According to r2SCAN and r2SCAN+rVV10, MgGeF4 [C2] (remark: signs depend on the cell's orientation) has a Pockels coefficient r61 of 1.40 pm/V, a Pockels coefficient r41 of -1.27 pm/V, a Pockels coefficient r43 of -1.13 pm/V, a Pockels coefficient r52 of -0.88 pm/V, a Pockels coefficient r22 of 0.73 pm/V and a Pockels coefficient r12 of 0.38 pm/V.
According to r2SCAN and r2SCAN+rVV10, AgIn3Se5 [P1] (remark: signs depend on the cell's orientation) has a Pockels coefficient r22 of -0.66 pm/V, a Pockels coefficient r12 of 0.58 pm/V, a Pockels coefficient r33 of -0.37 pm/V, a Pockels coefficient r11 of -0.21 pm/V, a Pockels coefficient r43 of -0.19 pm/V and a Pockels coefficient r32 of -0.15 pm/V.
At the DFT (r2SCAN) level, Ag2B2Se3S [C2] (remark: signs depend on the cell's orientation) shows a Pockels coefficient r63 of -1.92 pm/V, a Pockels coefficient r32 of -1.84 pm/V, a Pockels coefficient r43 of -1.50 pm/V, a Pockels coefficient r61 of 1.49 pm/V, a Pockels coefficient r12 of 1.30 pm/V and a Pockels coefficient r52 of -1.16 pm/V.
According to DFT (r2SCAN), ZnTi(SO4)3 [R3c] (remark: signs depend on the cell's orientation) has a Pockels coefficient r13 of -5.39 pm/V, a Pockels coefficient r33 of 4.10 pm/V, a Pockels coefficient r22 of -3.46 pm/V and a Pockels coefficient r51 of -2.18 pm/V.